With LAK on r2SCAN geometries, we obtain for a Ga atom (neighbours O at 1.86, 1.92, 1.96 and 1.98 Å; nearest metal Zn at 2.71 Å; 1.91 Å from the defect) with the most spin in its sphere at an O vacancy (charge +1; the missing O was bonded to 1 In, 1 Ga and 2 Zn; nearest metals Zn at 1.6 Å, Ga at 1.9 Å, Zn at 2.3 Å, In at 3.0 Å and Ga at 3.2 Å) in amorphous InGaZnO4 (a-InGaZnO4) (remark: not checked against measurements; a learned potential made the glass; the structure isn't a minimum in HSE06; the isotropic part lacks core polarization; this form is never the stable one in HSE06) a Ga-69 isotropic HFCC of 1153 MHz, a ⁶⁹Ga hyperfine tensor principal component with the smallest absolute value of 1093 MHz, an intermediate-magnitude principal value of the ⁶⁹Ga hyperfine tensor of 1096 MHz and a principal value of A(⁶⁹Ga) with the largest magnitude of 1270 MHz. With r²SCAN, we obtain for an O atom (bonded to 2 Ga and 1 Zn at 1.87 to 2.03 Å) in amorphous oxide of Ga and Zn in the atomic ratio 1:2 (defect-free, quenched sample 1) (remark: such values missed their lab check; a learned potential made the glass) a ¹⁷O quadrupole coupling constant (C_Q) of -4.16 MHz and a quadrupolar asymmetry parameter ηQ of 0.85. Calculations on a Ga atom (bonded to 4 O; 3.69 Å from the defect) at an O vacancy (charge +2; the missing O was bonded to 3 Ga; nearest metals Ga at 1.8 Å, Ga at 2.1 Å, Ga at 2.3 Å, In at 2.8 Å and Ga at 3.3 Å) in In-Ga-Zn oxide (amorphous, 1:4:1 metal atomic ratio) with r²SCAN (remark: not checked against measurements; a learned potential made the glass; includes a lasting rearrangement of the glass; without the cell's charged background, about 0.2 eV higher per unit of positive charge; with the core hole its sign may differ) yield a Ga 1s BE shift (initial state only) vs. mean Ga BE of the defect-free film of 0.03 eV and an initial-state ΔBE(Ga 1s) vs. the same atom without the defect of 0.16 eV. Calculations on InGaZnO4 (R3m) doped with antimony to 7.7×10²⁰ atoms/cm³ (6.25% of the zinc sites) (crystal with Ga and Zn in separate layers, periodic array of neutral dopants, at the undoped r2SCAN lattice, site symmetry m, no spin-orbit coupling) with TASK on r2SCAN geometries (remark: not checked against measurements) yield a calculated mean energy of the Sb s level in the gap (above the valence band edge) of 1.40 eV, a calculated bottom of the Sb s level in the gap (above the valence band edge) of 1.29 eV, a calculated top of the Sb s level in the gap (above the valence band edge) of 1.43 eV, a filling of the Sb s level in the gap of 100 % and a share on Sb of the Sb s level in the gap of 30 %. With B2GP-PLYP-D3(BJ)//ωB97X-D3(BJ), we obtain for the gas-phase dissociative electron attachment e⁻ + TiF3(NH2) → TiF3⁻ + NH2 (remark: not checked against measurements) a thermochemical onset at 0 K of 2.64 eV. With ωB97M-V//ωB97X-D3(BJ), we obtain for the reactant complex of the gas-phase oxidative addition RhCp(CO) + HI → RhHCpI(CO) (singlet) (remark: not checked against measurements) a ΔH_298 with respect to the isolated reactants of -94.3 kJ/mol. Calculations on one H2 molecule in non-crystalline HfO2 (at one cell's bottleneck, in a ring of 4 Hf and 4 O atoms, centred 1.8 Å from the nearest atom of the undisturbed glass, closest contact H to O 1.74 Å) with r2SCAN+rVV10 (remark: a learned potential made the glass; for the intact gas, which may also react with the glass) yield a hop length of 2.7 angstrom, a max net atomic shift over the hop (glass atoms only) of 0.5 angstrom, a hopping barrier for that one jump from its shallower minimum, using coarser settings of 0.14 eV and an Em of that single hop from its lower-energy site (coarser settings) of 0.77 eV. With transition-state theory on optB88-vdW//r2SCAN+rVV10, we obtain for the reaction [C4H9O3P]H* + HfCp(NMe2)3 → [C4H9O3P]Hf(C5H5)(NMe2)2* + HNMe2 (HfCp(NMe2)3 = (cyclopentadienyl)tris(dimethylamido)hafnium) at a full inhibitor layer of butylphosphonic acid (bound by BuPO3H2 + OH* → PC4H10O3* + H2O; 3.4 per nm²) on amorphous SiO2 film surface with an areal OH density of 4.1/nm² (1.45 nm² cell, gas at 10 Pa) (remark: not checked against measurements; from a constrained structure, not a true saddle; one patch of a glass that a learned potential made; the slab has a lower form; the top may be a constrained point on the way into the layer; with estimated vibrations) an Arrhenius activation energy of the reaction from the adsorbed state at 250 °C of 0.44 eV, a base-10 logarithm of the unimolecular rate constant from the adsorbed state in s⁻¹ at 250 °C of 6.0, a common logarithm of the rate coefficient for the reverse process (per second) at 250 °C of -1.9 and a log10 of the fraction of impinging molecules that react at 250 °C of -4.3. With r2SCAN+rVV10, we obtain for perovskite SrTiO3:Sc,Nb (1 Sc_Ti + 1 Nb_Ti per 4 f.u.) (lowest arrangement found, stress-free, space group P1, pseudocubic axes a ≤ b ≤ c) (remark: not checked against measurements) a unit-cell edge length a of 3.945 angstrom, a b of 3.945 angstrom, a lattice constant c of 3.988 angstrom, a formula-unit volume of 62.06 Å³, a mean octahedron–anion–octahedron bond angle of 168.1 degrees and a largest cell-angle deviation Δθ_max from 90° of 0.1 degrees. Calculations on the aqueous cleavage of the Si-O bond of Si(C2H5)(OH)2-OSiH3 (a cluster model of a low-k film or a silane's monolayer) by HF (3 further explicit waters, etchant at 1 mol/L, associative path) with LC-ωPBE-D3(BJ)/SMD//B3LYP-D4 (remark: this method missed its lab check; the change with temperature is unreliable) yield a log10 of the reaction rate per bond in 1/s from the Eyring equation at 80 °C with 1 M etchant of 0.4. With rev-vdW-DF2, we obtain for the reaction Ti(CH3)2(Cp)* → Ti(CH3)(Cp)* + CH3* on Al-terminated Al3Ti(110) (remark: this method missed its lab check) an activation energy from the adsorbed reactant of 0.09 eV. Calculations on the gas-phase dissociative ionization e⁻ + SH(OMe) → S(OMe)⁺ + H + 2 e⁻ with r2SCAN-D4//ωB97X-D3(BJ) (remark: not checked against measurements) yield a thermochemical onset at 0 K of 11.91 eV. With LDA, we obtain for Y-doped wurtzite Ga0.75Sc0.25N with Y on 8.33% of cation sites (stress-free, one quasi-random Ga32Sc12Y4N48 cell, lowest unconstrained path found for polarization reversal in 48 formula units) (remark: not checked against measurements) a polarisation switching barrier of 76.7 meV per formula unit. Calculations on an O atom (bonded to 3 In and 1 Ga; 2.69 Å from the defect) at an O vacancy (charge 0; the missing O was bonded to 4 In; nearest metals In at 1.9 Å, In at 2.1 Å, In at 2.2 Å, In at 2.6 Å and In at 3.6 Å) in amorphous oxide of In and Ga in the atomic ratio 2:1 with HSE06 on r2SCAN geometries (remark: such values missed their lab check; a learned potential made the glass; it may ionize in a larger cell) yield a ¹⁷O quadrupole coupling constant (C_Q) of 3.25 MHz. With r2SCAN+rVV10, we obtain for the reaction Hf(MeCp)2Me(OMe) → C14H19HfO* + H* (by C-H scission; Hf(MeCp)2Me(OMe) = methoxo(methyl)bis(methylcyclopentadienyl)hafnium) on bare Cu(111) (1.48 nm² cell) (remark: not checked against measurements) an E(adsorbed products) − E(separated reactants), with the surface annealed of -1.23 eV. With scalar-relativistic Hartree-Fock, we obtain for the isolated neutral Ga–Ge diatomic system (lowest electronic state found, spin-unrestricted) (remark: unlike r2SCAN's) a N↑ − N↓ at 1.8 Å separation of 3.